DFT results

When Ga4Sr3O9 (space group P-1) is calculated with G0W0 with the Wannier-Mott model (from r²SCAN) (remark: with the binding by the Wannier-Mott model), the calculated optical band gap (G0W0-BSE) is 5.02 eV.

When Cs3PO3S (space group P2_1/m) is calculated with G0W0 with the Bethe-Salpeter equation (from r²SCAN) (remark: estimated for the indirect exciton, with the direct one at 4.77 eV), the calculated optical band gap (G0W0-BSE) is 4.68 eV.

When aluminum trichloride (AlCl3) (space group C2/m) is calculated with G0W0 with the Bethe-Salpeter equation (from r²SCAN), the calculated optical band gap (G0W0-BSE) is 6.95 eV, the G0W0-BSE energy of the first direct exciton is 7.04 eV and the calculated excitonic binding energy entering the optical bandgap is 1.41 eV.

We ran G0W0 with the Bethe-Salpeter equation (from r²SCAN) on Na2Ca3Si3O10 (space group C2/c) and found that its calculated optical band gap (G0W0-BSE) is 6.84 eV, its G0W0-BSE energy of the first direct exciton is 6.94 eV and its calculated excitonic binding energy entering the optical bandgap is 0.91 eV.